Simulation summary

When ordered AlOI₀.₇₅Br₀.₂₅ [Cm] is calculated with r2SCAN+D3(BJ), the heat of formation is -2.14 eV atom⁻¹. We ran r2SCAN meta-GGA on ordered GeS₀.₂Te₀.₈ [R3m] and found that its heat of formation is 0.01 eV atom⁻¹. When KCaYF₆ [P-6] is calculated with r2SCAN meta-GGA, the heat of formation is -4.09 eV atom⁻¹. When Ba₄H₄ICl₃ [I4mm] is calculated with r2SCAN meta-GGA, the heat of formation is -1.75 eV atom⁻¹. When Ca₂Pd₃Zn [R-3m] is calculated with DFT (PBEsol), the heat of formation is -0.71 eV atom⁻¹. When Al₃B₂NAs₄ [R3m] is calculated with HSE06 hybrid DFT, the heat of formation is -0.24 eV atom⁻¹. We ran AM05 on CoCu2 [P-62m] (remark: doubtful: it includes the strain energy of another functional's geometry) and found that its heat of formation is 0.26 eV atom⁻¹. When MgAg₂SiTe₄ [I-4] is calculated with HSE06 hybrid DFT, the heat of formation is -0.39 eV atom⁻¹. We ran DFT-LDA on ZrIn₂Ga [I4/mmm] and found that its heat of formation is -0.41 eV atom⁻¹. When CaSiN₂ [Cmce] is calculated with MACE-MPA-0 (machine-learned potential), the heat of formation is -1.26 eV atom⁻¹. When RaBaSrSe3 [C2/m] is calculated with DFT (PBEsol) (remark: doubtful: it relaxed to a cell whose proportions differ from the given one's by over 8%), the heat of formation is -2.00 eV atom⁻¹. When ordered Cs₀.₅RbK₀.₅S [P-4m2] is calculated with SevenNet-l3i5+D3(BJ) (machine-learned potential), the heat of formation is -1.14 eV atom⁻¹. When Ge₃C [Imm2] is calculated with HSE06 hybrid DFT, the heat of formation is 0.71 eV atom⁻¹. When LiPd2Au9 [P-3m1] is calculated with MACE-MPA-0 (machine-learned potential), the heat of formation is -0.17 eV atom⁻¹. When RbAgCdTe₂ [I-4m2] is calculated with mBEEF, the heat of formation is -0.69 eV atom⁻¹. When Au₂AgAl [R-3m] is calculated with DFT (PBEsol), the heat of formation is -0.19 eV atom⁻¹. We ran PET-MAD-S 1.6+D3(BJ) (machine-learned potential) on Al2Ga2TeSe2S [Pm] and found that its heat of formation is -0.73 eV atom⁻¹. When GdInAl₃ [I4mm] is calculated with SevenNet-l3i5 (machine-learned potential) (remark: not the ground state), the heat of formation is -0.26 eV atom⁻¹. When ordered In₀.₄Al₀.₆P₀.₆As₀.₄ [R3m] is calculated with DFT-LDA (remark: doubtful: it includes the strain energy of another functional's geometry), the heat of formation is -0.39 eV atom⁻¹. We ran r2SCAN meta-GGA on HfTa₂W₃ [Amm2] and found that its heat of formation is 0.04 eV atom⁻¹. When SrLiBi [P6₃/mmc] is calculated with DFT (PBEsol), the heat of formation is -0.86 eV atom⁻¹. We ran r2SCAN meta-GGA on MgPbSn4S6 [P2/m] and found that its heat of formation is -0.63 eV atom⁻¹. We ran DFT (PBEsol) on Mg₃Cd₂HgTe₆ [P3m1] and found that its heat of formation is -0.55 eV atom⁻¹. When WPd₃ [P6₃/mmc] is calculated with PET-OMat-S (machine-learned potential), the heat of formation is 0.02 eV atom⁻¹.